Calculated properties

Ga1 In2 P2 Sb1(010) [Imm2, orthorhombic], 18.8 Å thin film / r2SCAN+D3(BJ) / computed smallest direct gap: 1.000 eV
A15 Nb3Ge [Pm-3n], Ag substituting for Nb, 1 in 24 / r2SCAN meta-GGA / lattice constant a: 5.143 Å / mean distance from the doped site to its 14 nearest neighbours: 3.030 Å / change in volume per atom: -0.059 %
NiRe2O8 [P-3m1], neutral Re vacancy, 33-atom cell / r2SCAN+rVV10 / net spin moment of the cell: 7 μB / largest spin moment on one atom: 1.711 μB
Al1 As1 Ga5 N5 [Cm, monoclinic], carbon incorporated on the nitrogen sublattice (CN) (site 3 of 5), sublattice concentration 1/15 / HSE06 hybrid DFT (remark: doubtful) / substitution energy: 1.60 eV
Ca5 Mg1 [P4/mmm, tetragonal], neutral magnesium vacancy (VMg), periodic cell with 24 atoms / r2SCAN+D3(BJ)-ATM / density of states within about 0.4 eV of the Fermi level: 1.033 states/eV per atom
MgHfNi4 [F-43m], neutral Ni-on-Mg antisite, 24-atom cell / TPSS / density of states within about 0.4 eV of the Fermi level: 0.767 states/eV per atom
Ca2Pd3AuSi4 [P-4m2] / GGA-PBEsol / lattice constant a: 4.208 Å / lattice constant c: 9.829 Å
C1 Ge1 La1 Si1 Ta2 [P4mm, tetragonal] / r2SCAN meta-GGA / density of states within about 0.4 eV of the Fermi level: 0.508 states/eV per atom / energy of mixing from LaTa2Si2C and LaTa2Ge2C in the P4/mmm structure: -3.510 meV/atom
Cd4HgZnS6 [P3m1], neutral Cd vacancy (site 4 of 4), 36-atom cell / GGA-PBEsol (remark: doubtful: the moment doesn't fit the electron count, so bands are partly filled on this k-mesh) / net spin moment of the cell: 0.837 μB / largest spin moment on one atom: 0.102 μB
La2Pd4InAl3 [C222], neutral Al vacancy (5-fold site), 30-atom cell / HSEsol / density of states within about 0.4 eV of the Fermi level: 0.506 states/eV per atom
EuPd3, (111) film, about 7 Å thick, with La for the outermost Eu / GGA-PBEsol / work function: 3.69 eV
Ti3Ru2Pt [P4/mmm], (101) surface, 8.8 Å film / GGA-PBEsol / density of states within about 0.2 eV of the Fermi level: 0.762 states/eV per atom
Br1 K5 O2 Pd1 [P4/mmm, tetragonal], neutral native potassium interstitial (K<sub>i</sub>), 36-atom simulation cell, with respect to the elemental phases / r2SCAN+rVV10 / formation energy: 0.74 eV
epsilon-dititanium nitride [P4<sub>2</sub>/mnm, tetragonal] / N12 / density of states within about 0.2 eV of the Fermi level: 0.502 states/eV per atom
As1 Au2 O8 P1 [C2, monoclinic] / r2SCAN+D3(BJ) / formation energy: -1.15 eV/atom
F2 Tl1 V1(11-20) [R-3m, rhombohedral], 4.9 Å thin film / GGA-PBEsol / surface energy: 0.69 J/m2
Cd5 S4 Se2 Zn1 [Cm, monoclinic], neutral cadmium vacancy (VCd) (site 2 of 5), 24-atom simulation cell, with respect to the elemental phases / vdW-DF2 (remark: doubtful: it includes the strain energy of another functional's geometry) / formation energy: 2.68 eV
delafossite copper gallium oxide, tellurium incorporated on the copper sublattice (TeCu), dopant: Te, 14.3% / GGA-PBEsol (remark: doubtful) / net spin moment of the cell: 0.256 μB / largest spin moment on one atom: 0.044 μB
Ba3LaAg4 [P4/mmm] / MACE-MPA-0 (machine-learned potential) (remark: without LO-TO splitting) / highest zone-center phonon frequency: 88 cm-1
Li1 O2 Rb1 Zn1(100) [C2/m, monoclinic], 14.3 Å thin film / r2SCAN meta-GGA / computed band gap: 2.09 eV
Ag1 Si1 Sr1 [P6<sub>3</sub>/mmc, hexagonal], neutral silver vacancy (VAg), periodic cell with 24 atoms / HSE06 hybrid DFT / density of states within about 0.4 eV of the Fermi level: 0.577 states/eV per atom
Ni1 P1 Sc1(001) [Pnma, orthorhombic], 10.5 Å thin film / GGA-PBEsol / density of states within about 0.2 eV of the Fermi level: 0.551 states/eV per atom
Ag3Cu2Al3 [R3m], (11-20) surface, 5.7 Å film / HSE12s (remark: doubtful: it includes the strain energy of another functional's geometry) / surface energy: 0.97 J/m2
Bi1 Si1 Te3, tin incorporated on the bismuth sublattice (SnBi) in a sheet, sublattice concentration 1/6 / r2SCAN meta-GGA / work function: 4.99 eV
ordered In<sub>0.25</sub>Ga<sub>0.75</sub>P<sub>0.25</sub>As<sub>0.75</sub> [R3m, rhombohedral], neutral gallium vacancy (VGa) (site 2 of 3), 32-atom simulation cell, with respect to the elemental phases / r2SCAN meta-GGA / formation energy: 4.03 eV
Na4GaI5 [C2/m], (100) surface, 13.1 Å film / MS1 / ionization energy: 5.19 eV
Cd1 S1 Te2 Zn2(100) [I-4m2, tetragonal], 4.2 Å thin film / r2SCAN meta-GGA / electron affinity: 3.32 eV
In4 Pd2 Sc3 [P-6, hexagonal], neutral palladium on the scandium site (PdSc), 27-atom simulation cell, with respect to the elemental phases / MACE-MPA-0 (machine-learned potential) / formation energy: 0.85 eV
Ca1 H2 O2 [P-3m1, trigonal], neutral oxygen vacancy (VO), periodic cell with 45 atoms / MS0 / computed widest gap near the Fermi level: 5.107 eV / computed gap between filled and empty levels: 5.107 eV
In3 Ti1 Zr4 [I4/mmm, tetragonal] / GGA-PBEsol / density of states within about 0.2 eV of the Fermi level: 0.943 states/eV per atom / shear modulus (Hill average): 48.67 GPa / Young's modulus (Hill average): 126.5 GPa / elastic constant C11: 140.2 GPa / elastic constant C12: 94.62 GPa / elastic constant C13: 81.37 GPa
Ti2TaAlIr4Co8 [Fmm2] / GGA-PBEsol / volume: 12.2 Å³/atom
Al1 Co2 Si2 [P-3m1, trigonal], platinum incorporated on the cobalt sublattice (PtCo), sublattice concentration 1/12 / GGA-PBEsol / density of states within about 0.4 eV of the Fermi level: 0.290 states/eV per atom